Simulation summary

Q: What does r2SCAN+U give for Li₃NiMnAlMo₂O₈ (C222, orthorhombic)?
A: The density is 5.21 g/cm3 and the E_hull (compound itself excluded from the hull) is 61 meV per atom.

Q: What does r²SCAN give for SrZnO (P4/nmm, tetragonal)?
A: The density is 5.51 g/cm3, the E_hull (compound itself excluded from the hull) is 167 meV per atom, the atomisation energy per atom is 3.86 eV per atom and the N(EF) is 0.14 per eV per atom.

Q: What does r2SCAN+rVV10 give for AlNbIrTe₅ (C2/m, monoclinic)?
A: The density is 6.98 g/cm3, the E_hull (compound itself excluded from the hull) is 178 meV per atom, the atomisation energy per atom is 4.16 eV per atom and the N(EF) is 0.15 per eV per atom.

Task: estimate the r²SCAN result for Zn₃GaN₃ (P2₁/m, monoclinic).
Answer: density 6.31 g/cm3, E_hull (compound itself excluded from the hull) 26 meV per atom and atomisation energy per atom 3.27 eV per atom

Q: What does r²SCAN give for Ti₄O₃N (Pm3̄m, cubic)?
A: The density is 5.44 g/cm3, the E_hull (compound itself excluded from the hull) is 207 meV per atom, the atomisation energy per atom is 6.39 eV per atom and the N(EF) is 0.58 per eV per atom.

Q: What does r2SCAN+U give for Na11Cu7O12 (Cm)?
A: The density is 4.11 g/cm3 and the E_hull (compound itself excluded from the hull) is 29 meV per atom.

Task: estimate the r²SCAN result for SrLaAl (P21/m).
Answer: density 3.86 g/cm3, E_hull (compound itself excluded from the hull) 22 meV per atom, atomisation energy per atom 3.39 eV per atom and N(EF) 0.58 per eV per atom

Q: What does r²SCAN give for ZrOs₃B₂ (P6/mmm, hexagonal)?
A: The density is 14.71 g/cm3, the E_hull (compound itself excluded from the hull) is 163 meV per atom, the atomisation energy per atom is 7.39 eV per atom and the N(EF) is 0.71 per eV per atom.

Task: estimate the r²SCAN result for MgB2C6 (P-31m).
Answer: density 2.31 g/cm3, E_hull (compound itself excluded from the hull) 104 meV per atom, atomisation energy per atom 6.66 eV per atom and N(EF) 0.00 per eV per atom

Task: estimate the r2SCAN+rVV10 result for Cu3WSe5 (C2).
Answer: density 6.02 g/cm3, E_hull (compound itself excluded from the hull) 92 meV per atom and atomisation energy per atom 4.05 eV per atom

Task: estimate the r2SCAN+U+rVV10 result for Cr₂SnO₅ (Cc, monoclinic).
Answer: density 5.83 g/cm3 and E_hull (compound itself excluded from the hull) 86 meV per atom

Q: What does r2SCAN+rVV10 give for YHfSnN₃ (Cm, monoclinic)?
A: The density is 7.11 g/cm3, the E_hull (compound itself excluded from the hull) is 72 meV per atom, the atomisation energy per atom is 6.19 eV per atom and the N(EF) is 0.10 per eV per atom.